Relaxed structures from a DFT study of AlH(acac) adsorbed on Al/Cu-terminated η2-CuAl(001) (axes b < c < a)

They can include metastable forms and reference structures, such as a clean host or a free molecule. Learned potentials proposed many of the starting structures, and made any amorphous part.

A slab (Al61C5Cu55H8O2), relaxed in rev-vdW-DF2 with the first 80 atoms held:
131
Lattice="11.861 0 0 -5.7262 10.3872 0 0 0 30" pbc="T T F"
Al 3.222 1.439 6
Cu 5.719 1.651 6.026
Al -0.295 3.516 6
Cu 2.202 3.728 6.026
Al 8.048 5.594 6
Cu -1.315 5.806 6.026
Al 4.531 7.671 6
Cu 7.028 7.883 6.026
Al 1.013 9.749 6
Cu 3.511 9.961 6.026
Al 8.217 1.863 6.053
Al 4.699 3.94 6.053
Al 1.182 6.018 6.053
Al -2.335 8.095 6.053
Al 6.008 10.173 6.053
Cu 1.074 1.818 7.314
Cu 9.417 3.895 7.314
Cu 5.9 5.973 7.314
Cu 2.382 8.05 7.314
Cu -1.135 10.128 7.314
Cu 10.333 1.429 7.399
Cu 6.815 3.507 7.399
Cu 3.298 5.584 7.399
Cu -0.219 7.662 7.399
Cu -3.737 9.739 7.399
Al 5.745 1.694 8.638
Al 2.228 3.772 8.638
Al -1.29 5.849 8.638
Al 7.054 7.926 8.638
Al 3.536 10.004 8.638
Al 2.954 0.985 8.86
Al -0.563 3.063 8.86
Al 7.78 5.14 8.86
Al 4.263 7.217 8.86
Al 0.745 9.295 8.86
Al 0.163 0.276 9.083
Al 8.507 2.353 9.083
Al 4.989 4.431 9.083
Al 1.472 6.508 9.083
Al -2.046 8.586 9.083
Cu 7.436 0.541 10.321
Cu 3.919 2.618 10.321
Cu 0.401 4.696 10.321
Cu -3.116 6.773 10.321
Cu 5.227 8.851 10.321
Cu 4.834 0.152 10.406
Cu 1.317 2.229 10.406
Cu -2.201 4.307 10.406
Cu 6.143 6.384 10.406
Cu 2.625 8.462 10.406
Al 9.552 0.107 11.668
Cu 0.189 0.319 11.694
Al 2.686 0.531 11.72
Al 6.035 2.185 11.668
Cu 8.532 2.397 11.694
Al -0.832 2.608 11.72
Al 2.517 4.262 11.668
Cu 5.015 4.474 11.694
Al 7.512 4.686 11.72
Al -1 6.34 11.668
Cu 1.497 6.551 11.694
Al 3.995 6.763 11.72
Al -4.518 8.417 11.668
Cu -2.02 8.629 11.694
Al 0.477 8.841 11.72
Cu 7.404 0.486 12.982
Cu 3.886 2.564 12.982
Cu 0.369 4.641 12.982
Cu -3.148 6.718 12.982
Cu 5.195 8.796 12.982
Cu 4.802 0.097 13.067
Cu 1.284 2.175 13.067
Cu -2.233 4.252 13.067
Cu 6.111 6.33 13.067
Cu 2.593 8.407 13.067
Al 0.214 0.362 14.305
Al 8.557 2.44 14.305
Al 5.04 4.517 14.305
Al 1.523 6.595 14.305
Al -1.995 8.672 14.305
Al 5.811 1.749 14.541
Al -1.238 5.917 14.527
Al 7.094 7.992 14.528
Al 3.578 10.077 14.542
Al 2.224 3.824 14.567
Al 2.972 1.012 14.725
Al 4.297 7.258 14.716
Al 0.79 9.324 14.734
Al -0.553 3.137 14.767
Al 7.804 5.184 14.763
Cu 4.162 3.006 16.024
Cu 3.247 5.443 16.018
Cu -3.823 9.597 16.04
Cu 10.274 1.305 16.084
Cu 6.674 3.395 16.121
Cu -0.315 7.526 16.07
Cu 7.687 1.011 16.206
Cu -2.868 7.206 16.181
Cu 5.502 9.316 16.182
Cu 0.715 5.135 16.256
Al 0.639 1.04 17.14
Al 8.942 3.089 17.094
Al 1.907 7.244 17.064
Al -1.623 9.336 17.131
Cu 3.036 1.123 17.204
Cu 4.343 7.399 17.173
Cu 0.827 9.469 17.216
Cu -0.393 3.235 17.283
Cu 7.829 5.277 17.27
Al -1.52 5.457 17.296
Al 6.769 7.459 17.258
Al 3.303 9.643 17.308
Al 5.545 1.381 17.455
Al 5.236 5.019 17.519
Al 2.213 3.521 17.563
O 3.213 3.62 19.186
O 5.364 1.819 19.273
C 4.35 4.578 19.383
Al 3.497 1.805 19.455
H 2.932 6.217 19.529
H 7.942 1.833 20.028
C 6.02 2.771 20.064
C 5.494 4.007 20.146
C 3.759 5.775 20.108
H 4.517 6.56 20.254
C 7.226 2.247 20.761
H 6.021 4.721 20.786
H 3.09 1.27 20.895
H 3.362 5.475 21.094
H 7.726 3.038 21.334
H 6.959 1.423 21.443

A slab (Al61C5Cu55H8O2), relaxed in rev-vdW-DF2 with the first 80 atoms held:
131
Lattice="11.861 0 0 -5.7262 10.3872 0 0 0 30" pbc="T T F"
Al 3.222 1.439 6
Cu 5.719 1.651 6.026
Al -0.295 3.516 6
Cu 2.202 3.728 6.026
Al 8.048 5.594 6
Cu -1.315 5.806 6.026
Al 4.531 7.671 6
Cu 7.028 7.883 6.026
Al 1.013 9.749 6
Cu 3.511 9.961 6.026
Al 8.217 1.863 6.053
Al 4.699 3.94 6.053
Al 1.182 6.018 6.053
Al -2.335 8.095 6.053
Al 6.008 10.173 6.053
Cu 1.074 1.818 7.314
Cu 9.417 3.895 7.314
Cu 5.9 5.973 7.314
Cu 2.382 8.05 7.314
Cu -1.135 10.128 7.314
Cu 10.333 1.429 7.399
Cu 6.815 3.507 7.399
Cu 3.298 5.584 7.399
Cu -0.219 7.662 7.399
Cu -3.737 9.739 7.399
Al 5.745 1.694 8.638
Al 2.228 3.772 8.638
Al -1.29 5.849 8.638
Al 7.054 7.926 8.638
Al 3.536 10.004 8.638
Al 2.954 0.985 8.86
Al -0.563 3.063 8.86
Al 7.78 5.14 8.86
Al 4.263 7.217 8.86
Al 0.745 9.295 8.86
Al 0.163 0.276 9.083
Al 8.507 2.353 9.083
Al 4.989 4.431 9.083
Al 1.472 6.508 9.083
Al -2.046 8.586 9.083
Cu 7.436 0.541 10.321
Cu 3.919 2.618 10.321
Cu 0.401 4.696 10.321
Cu -3.116 6.773 10.321
Cu 5.227 8.851 10.321
Cu 4.834 0.152 10.406
Cu 1.317 2.229 10.406
Cu -2.201 4.307 10.406
Cu 6.143 6.384 10.406
Cu 2.625 8.462 10.406
Al 9.552 0.107 11.668
Cu 0.189 0.319 11.694
Al 2.686 0.531 11.72
Al 6.035 2.185 11.668
Cu 8.532 2.397 11.694
Al -0.832 2.608 11.72
Al 2.517 4.262 11.668
Cu 5.015 4.474 11.694
Al 7.512 4.686 11.72
Al -1 6.34 11.668
Cu 1.497 6.551 11.694
Al 3.995 6.763 11.72
Al -4.518 8.417 11.668
Cu -2.02 8.629 11.694
Al 0.477 8.841 11.72
Cu 7.404 0.486 12.982
Cu 3.886 2.564 12.982
Cu 0.369 4.641 12.982
Cu -3.148 6.718 12.982
Cu 5.195 8.796 12.982
Cu 4.802 0.097 13.067
Cu 1.284 2.175 13.067
Cu -2.233 4.252 13.067
Cu 6.111 6.33 13.067
Cu 2.593 8.407 13.067
Al 0.214 0.362 14.305
Al 8.557 2.44 14.305
Al 5.04 4.517 14.305
Al 1.523 6.595 14.305
Al -1.995 8.672 14.305
Al 5.795 1.76 14.532
Al 2.267 3.832 14.548
Al -1.252 5.916 14.527
Al 7.099 8 14.515
Al 3.576 10.068 14.518
Al -0.555 3.115 14.741
Al 4.295 7.259 14.749
Al 0.79 9.319 14.734
Al 2.956 1.053 14.764
Al 7.807 5.187 14.755
Cu 10.24 1.286 16.057
Cu 6.696 3.384 16.089
Cu 3.249 5.425 16.087
Cu -0.307 7.517 16.072
Cu -3.816 9.596 16.071
Cu 7.696 0.963 16.154
Cu 4.198 3.04 16.161
Cu 0.647 5.128 16.168
Cu -2.857 7.213 16.183
Cu 5.479 9.282 16.164
Al 0.571 0.987 17.117
Al 8.899 3.057 17.124
Al 1.898 7.191 17.124
Cu -0.506 3.206 17.246
Al 6.783 7.476 17.22
Al -1.612 9.312 17.171
Cu 0.854 9.408 17.237
Cu 3.037 1.131 17.279
Al 1.943 3.391 17.326
Cu 7.855 5.284 17.257
Al -1.536 5.449 17.301
Cu 4.348 7.361 17.25
Al 3.305 9.608 17.301
Al 5.609 1.258 17.406
Al 5.354 5.068 17.442
H 5.606 1.92 18.995
Al 4.007 2.694 18.951
O 4.877 4.383 19.234
H 7.017 5.859 19.927
H 5.572 6.863 20.005
C 5.241 4.809 20.469
C 6.085 6.018 20.509
O 3.517 2.424 20.655
H 6.334 6.3 21.539
C 4.833 4.153 21.626
C 4 3.032 21.71
H 5.182 4.585 22.563
C 3.581 2.456 23.023
H 3.893 1.401 23.082
H 2.482 2.464 23.095
H 4.003 3.007 23.871

A slab (Al61C5Cu55H8O2), relaxed in rev-vdW-DF2 with the first 80 atoms held:
131
Lattice="11.861 0 0 -5.7262 10.3872 0 0 0 30" pbc="T T F"
Al 3.222 1.439 6
Cu 5.719 1.651 6.026
Al -0.295 3.516 6
Cu 2.202 3.728 6.026
Al 8.048 5.594 6
Cu -1.315 5.806 6.026
Al 4.531 7.671 6
Cu 7.028 7.883 6.026
Al 1.013 9.749 6
Cu 3.511 9.961 6.026
Al 8.217 1.863 6.053
Al 4.699 3.94 6.053
Al 1.182 6.018 6.053
Al -2.335 8.095 6.053
Al 6.008 10.173 6.053
Cu 1.074 1.818 7.314
Cu 9.417 3.895 7.314
Cu 5.9 5.973 7.314
Cu 2.382 8.05 7.314
Cu -1.135 10.128 7.314
Cu 10.333 1.429 7.399
Cu 6.815 3.507 7.399
Cu 3.298 5.584 7.399
Cu -0.219 7.662 7.399
Cu -3.737 9.739 7.399
Al 5.745 1.694 8.638
Al 2.228 3.772 8.638
Al -1.29 5.849 8.638
Al 7.054 7.926 8.638
Al 3.536 10.004 8.638
Al 2.954 0.985 8.86
Al -0.563 3.063 8.86
Al 7.78 5.14 8.86
Al 4.263 7.217 8.86
Al 0.745 9.295 8.86
Al 0.163 0.276 9.083
Al 8.507 2.353 9.083
Al 4.989 4.431 9.083
Al 1.472 6.508 9.083
Al -2.046 8.586 9.083
Cu 7.436 0.541 10.321
Cu 3.919 2.618 10.321
Cu 0.401 4.696 10.321
Cu -3.116 6.773 10.321
Cu 5.227 8.851 10.321
Cu 4.834 0.152 10.406
Cu 1.317 2.229 10.406
Cu -2.201 4.307 10.406
Cu 6.143 6.384 10.406
Cu 2.625 8.462 10.406
Al 9.552 0.107 11.668
Cu 0.189 0.319 11.694
Al 2.686 0.531 11.72
Al 6.035 2.185 11.668
Cu 8.532 2.397 11.694
Al -0.832 2.608 11.72
Al 2.517 4.262 11.668
Cu 5.015 4.474 11.694
Al 7.512 4.686 11.72
Al -1 6.34 11.668
Cu 1.497 6.551 11.694
Al 3.995 6.763 11.72
Al -4.518 8.417 11.668
Cu -2.02 8.629 11.694
Al 0.477 8.841 11.72
Cu 7.404 0.486 12.982
Cu 3.886 2.564 12.982
Cu 0.369 4.641 12.982
Cu -3.148 6.718 12.982
Cu 5.195 8.796 12.982
Cu 4.802 0.097 13.067
Cu 1.284 2.175 13.067
Cu -2.233 4.252 13.067
Cu 6.111 6.33 13.067
Cu 2.593 8.407 13.067
Al 0.214 0.362 14.305
Al 8.557 2.44 14.305
Al 5.04 4.517 14.305
Al 1.523 6.595 14.305
Al -1.995 8.672 14.305
Al 5.799 1.761 14.547
Al 2.279 3.808 14.538
Al 7.117 7.995 14.523
Al 3.573 10.076 14.532
Al -1.316 5.872 14.603
Al 2.999 1.008 14.739
Al -0.55 3.07 14.694
Al 0.782 9.343 14.701
Al 7.772 5.226 14.772
Al 4.312 7.283 14.829
Cu 0.654 5.084 16.014
Cu 3.193 5.46 16.045
Cu -0.315 7.557 15.97
Cu 10.26 1.275 16.073
Cu 6.765 3.387 16.088
Cu -3.836 9.6 16.073
Cu 7.727 1.027 16.211
Cu 4.174 3.073 16.165
Cu 5.46 9.239 16.211
Cu -2.809 7.218 16.266
Al 0.603 1.023 17.117
Al 9.022 3.162 17.1
Al 5.431 5.14 17.145
Al -1.621 9.325 17.093
Cu 3.04 1.162 17.228
Cu -0.427 3.227 17.164
Al 1.721 7.22 17.234
Cu 0.81 9.514 17.164
Al 5.51 1.353 17.321
Cu 7.961 5.322 17.297
Al 6.815 7.519 17.32
Al 3.265 9.546 17.286
Al 2.05 3.47 17.436
Cu 4.261 7.274 17.452
Al -1.222 5.634 17.635
O 1.318 6.635 18.936
O 2.357 4.2 19.143
Al 3.012 5.96 19.297
C 0.002 6.09 19.356
H -0.788 8.082 19.694
C 1.259 3.958 20.012
C 0.211 4.809 20.07
H 1.627 1.853 20.195
C -0.647 7.14 20.248
H -1.634 6.795 20.593
C 1.444 2.732 20.836
H -0.592 4.524 20.756
H 3.536 6.098 20.792
H -0.021 7.359 21.131
H 0.562 2.539 21.461
H 2.327 2.843 21.488

A slab (Al61C5Cu55H8O2), relaxed in rev-vdW-DF2 with the first 80 atoms held:
131
Lattice="11.861 0 0 -5.7262 10.3872 0 0 0 30" pbc="T T F"
Al 3.222 1.439 6
Cu 5.719 1.651 6.026
Al -0.295 3.516 6
Cu 2.202 3.728 6.026
Al 8.048 5.594 6
Cu -1.315 5.806 6.026
Al 4.531 7.671 6
Cu 7.028 7.883 6.026
Al 1.013 9.749 6
Cu 3.511 9.961 6.026
Al 8.217 1.863 6.053
Al 4.699 3.94 6.053
Al 1.182 6.018 6.053
Al -2.335 8.095 6.053
Al 6.008 10.173 6.053
Cu 1.074 1.818 7.314
Cu 9.417 3.895 7.314
Cu 5.9 5.973 7.314
Cu 2.382 8.05 7.314
Cu -1.135 10.128 7.314
Cu 10.333 1.429 7.399
Cu 6.815 3.507 7.399
Cu 3.298 5.584 7.399
Cu -0.219 7.662 7.399
Cu -3.737 9.739 7.399
Al 5.745 1.694 8.638
Al 2.228 3.772 8.638
Al -1.29 5.849 8.638
Al 7.054 7.926 8.638
Al 3.536 10.004 8.638
Al 2.954 0.985 8.86
Al -0.563 3.063 8.86
Al 7.78 5.14 8.86
Al 4.263 7.217 8.86
Al 0.745 9.295 8.86
Al 0.163 0.276 9.083
Al 8.507 2.353 9.083
Al 4.989 4.431 9.083
Al 1.472 6.508 9.083
Al -2.046 8.586 9.083
Cu 7.436 0.541 10.321
Cu 3.919 2.618 10.321
Cu 0.401 4.696 10.321
Cu -3.116 6.773 10.321
Cu 5.227 8.851 10.321
Cu 4.834 0.152 10.406
Cu 1.317 2.229 10.406
Cu -2.201 4.307 10.406
Cu 6.143 6.384 10.406
Cu 2.625 8.462 10.406
Al 9.552 0.107 11.668
Cu 0.189 0.319 11.694
Al 2.686 0.531 11.72
Al 6.035 2.185 11.668
Cu 8.532 2.397 11.694
Al -0.832 2.608 11.72
Al 2.517 4.262 11.668
Cu 5.015 4.474 11.694
Al 7.512 4.686 11.72
Al -1 6.34 11.668
Cu 1.497 6.551 11.694
Al 3.995 6.763 11.72
Al -4.518 8.417 11.668
Cu -2.02 8.629 11.694
Al 0.477 8.841 11.72
Cu 7.404 0.486 12.982
Cu 3.886 2.564 12.982
Cu 0.369 4.641 12.982
Cu -3.148 6.718 12.982
Cu 5.195 8.796 12.982
Cu 4.802 0.097 13.067
Cu 1.284 2.175 13.067
Cu -2.233 4.252 13.067
Cu 6.111 6.33 13.067
Cu 2.593 8.407 13.067
Al 0.214 0.362 14.305
Al 8.557 2.44 14.305
Al 5.04 4.517 14.305
Al 1.523 6.595 14.305
Al -1.995 8.672 14.305
Al 2.286 3.827 14.525
Al -1.257 5.927 14.51
Al 7.103 8.005 14.544
Al 3.603 10.067 14.522
Al 5.719 1.713 14.604
Al 7.811 5.195 14.709
Al 4.303 7.242 14.734
Al 0.758 9.297 14.684
Al 2.955 1.059 14.779
Al -0.542 3.107 14.775
Cu 7.688 0.913 16.005
Cu 6.73 3.391 15.978
Cu 10.249 1.279 16.122
Cu 3.203 5.427 16.063
Cu -0.312 7.507 16.054
Cu -3.816 9.634 16.104
Cu 0.64 5.092 16.157
Cu -2.853 7.262 16.186
Cu 5.475 9.3 16.165
Cu 4.222 3.045 16.269
Al 5.412 5.143 17.096
Al 1.883 7.217 17.105
Al -1.564 9.369 17.107
Cu 0.84 9.446 17.148
Al 8.774 3.118 17.234
Cu 7.838 5.369 17.179
Cu 4.346 7.345 17.212
Cu 3.144 1.151 17.32
Cu -0.545 3.205 17.317
Al 1.946 3.305 17.285
Al -1.557 5.44 17.266
Al 6.805 7.584 17.323
Al 3.295 9.578 17.372
Al 0.61 0.876 17.462
Al 5.848 1.484 17.649
Al 10.154 1.444 18.73
O 8.508 2.338 18.911
H -0.104 0.671 19.072
O 3.613 10.221 19.134
C 7.154 1.906 19.351
H 6.533 3.963 19.654
C 2.513 10.087 20.017
C 7.264 0.628 20.083
C 6.6 3.023 20.224
H 2.667 7.954 20.161
H 5.589 2.766 20.579
H 6.446 0.412 20.776
C 2.594 8.836 20.821
H 7.246 3.205 21.102
H 3.501 8.836 21.448
H 1.714 8.725 21.466

A slab (Al61C5Cu55H8O2), relaxed in rev-vdW-DF2 with the first 80 atoms held:
131
Lattice="11.861 0 0 -5.7262 10.3872 0 0 0 30" pbc="T T F"
Al 3.222 1.439 6
Cu 5.719 1.651 6.026
Al -0.295 3.516 6
Cu 2.202 3.728 6.026
Al 8.048 5.594 6
Cu -1.315 5.806 6.026
Al 4.531 7.671 6
Cu 7.028 7.883 6.026
Al 1.013 9.749 6
Cu 3.511 9.961 6.026
Al 8.217 1.863 6.053
Al 4.699 3.94 6.053
Al 1.182 6.018 6.053
Al -2.335 8.095 6.053
Al 6.008 10.173 6.053
Cu 1.074 1.818 7.314
Cu 9.417 3.895 7.314
Cu 5.9 5.973 7.314
Cu 2.382 8.05 7.314
Cu -1.135 10.128 7.314
Cu 10.333 1.429 7.399
Cu 6.815 3.507 7.399
Cu 3.298 5.584 7.399
Cu -0.219 7.662 7.399
Cu -3.737 9.739 7.399
Al 5.745 1.694 8.638
Al 2.228 3.772 8.638
Al -1.29 5.849 8.638
Al 7.054 7.926 8.638
Al 3.536 10.004 8.638
Al 2.954 0.985 8.86
Al -0.563 3.063 8.86
Al 7.78 5.14 8.86
Al 4.263 7.217 8.86
Al 0.745 9.295 8.86
Al 0.163 0.276 9.083
Al 8.507 2.353 9.083
Al 4.989 4.431 9.083
Al 1.472 6.508 9.083
Al -2.046 8.586 9.083
Cu 7.436 0.541 10.321
Cu 3.919 2.618 10.321
Cu 0.401 4.696 10.321
Cu -3.116 6.773 10.321
Cu 5.227 8.851 10.321
Cu 4.834 0.152 10.406
Cu 1.317 2.229 10.406
Cu -2.201 4.307 10.406
Cu 6.143 6.384 10.406
Cu 2.625 8.462 10.406
Al 9.552 0.107 11.668
Cu 0.189 0.319 11.694
Al 2.686 0.531 11.72
Al 6.035 2.185 11.668
Cu 8.532 2.397 11.694
Al -0.832 2.608 11.72
Al 2.517 4.262 11.668
Cu 5.015 4.474 11.694
Al 7.512 4.686 11.72
Al -1 6.34 11.668
Cu 1.497 6.551 11.694
Al 3.995 6.763 11.72
Al -4.518 8.417 11.668
Cu -2.02 8.629 11.694
Al 0.477 8.841 11.72
Cu 7.404 0.486 12.982
Cu 3.886 2.564 12.982
Cu 0.369 4.641 12.982
Cu -3.148 6.718 12.982
Cu 5.195 8.796 12.982
Cu 4.802 0.097 13.067
Cu 1.284 2.175 13.067
Cu -2.233 4.252 13.067
Cu 6.111 6.33 13.067
Cu 2.593 8.407 13.067
Al 0.214 0.362 14.305
Al 8.557 2.44 14.305
Al 5.04 4.517 14.305
Al 1.523 6.595 14.305
Al -1.995 8.672 14.305
Al 5.763 1.78 14.501
Al 2.26 3.823 14.514
Al -1.258 5.924 14.526
Al 7.106 7.996 14.534
Al 3.596 10.081 14.506
Al -0.545 3.102 14.745
Al 7.805 5.184 14.732
Al 4.297 7.244 14.723
Al 2.991 1.032 14.763
Al 0.774 9.353 14.833
Cu 7.672 0.932 16.045
Cu 3.208 5.405 16.034
Cu 10.229 1.283 16.13
Cu 6.735 3.352 16.065
Cu -0.307 7.521 16.086
Cu 5.479 9.281 16.146
Cu -3.823 9.614 16.095
Cu 4.158 3.039 16.174
Cu 0.635 5.095 16.15
Cu -2.863 7.234 16.185
Al 5.405 5.12 17.098
Al 1.874 7.153 17.099
Al -1.6 9.309 17.145
Cu 7.84 5.343 17.217
Cu 4.345 7.301 17.195
Al 3.264 9.467 17.243
Cu 3.069 1.129 17.292
Al 5.563 1.347 17.324
Al 8.822 3.115 17.296
Cu -0.513 3.191 17.256
Al 1.946 3.325 17.287
Al -1.548 5.433 17.281
Al 6.793 7.56 17.32
Al 0.595 0.882 17.398
Cu 0.856 9.444 17.458
Al 10.112 1.184 18.635
O 3.386 10.095 18.998
H -0.198 0.636 19.11
O 8.783 2.375 19.103
C 1.922 9.953 19.291
C 7.567 2.082 19.744
H 6.862 4.108 19.666
C 7.069 0.82 19.784
H 2.233 7.894 19.904
H 6.129 0.698 20.331
C 1.798 8.825 20.3
C 6.959 3.278 20.39
H 0.738 8.639 20.531
H 5.967 3.046 20.799
H 7.606 3.645 21.204
H 2.329 9.072 21.238
